We ran PBEsol on r2SCAN+rVV10 geometries on a substrate-free ZrO2 film with a thickness of 5 cation layers, cut parallel to the (111) plane of the polar Pca21 crystal (polar axis along c, 5 H2O adsorbed on each surface per 46 Å² cell) (remark: the same calculation in r2SCAN+rVV10 missed its lab check; includes the effect of the field from its faces' net charge) and found that its [E(slab + n H2O) − E(bare slab) − n E(H2O)]/n is -1.050 eV.
We ran r2SCAN on r2SCAN+rVV10 geometries on a substrate-free HfO2 film with a thickness of 8 cation layers, cut parallel to the (011) plane of the polar Pca21 crystal (P ∥ c, F⁻(ads) on the P+ face and H⁺(ads) on the P− face, 1 of each per 37 Å² cell) (remark: not checked against measurements; rough, as the bare film leaves this phase) and found that its reaction energy relative to the bare film per pair of charges added to the surfaces, with uptake of HF (negative if favorable) is -1.800 eV.
When a substrate-free Hf0.5Zr0.5O2 film with a thickness of 6 cation layers, cut parallel to the (001) plane of the polar Pca21 crystal (polar axis c, Hf and Zr in alternate planes, with 1 × (O replaced by NH) on each face per 26 Å² cell, faces named by its polarization as cut) is calculated with r2SCAN+rVV10 (remark: not checked against measurements; the film left that phase as it relaxed, and what it became depends on the search; rough, as the bare film leaves this phase), the E_sub per O replaced by NH (referenced to the clean slab, NH3 consumed, H2O formed, negative if favored) is 0.913 eV.
We ran HSE06 on r2SCAN+rVV10 geometries on a free-standing (0001) film of 2 cation layers cut from wurtzite (P63mc) AlN (2×2 cell, with 3 × (F⁻ added on the positive face and H⁺ added on the negative face) per 33 Å² cell) (remark: not checked against measurements; rough, as the bare film leaves this phase) and found that its reaction energy relative to the bare film per pair of charges added to the surfaces, with uptake of HF (negative if favorable) is -1.970 eV.